First-principles data

Compound	Symmetry	System	Theory	Density of electronic states g(E) within roughly 0.4 eV on either side of the Fermi level [states/eV per atom]
HfMoGe2	Pmmn	on the lattice of HfTiGe2	LAK	0.566
Hf₆CN₅	C2/m	-0.8% strain applied along the [100] axis	PBEsol	0.255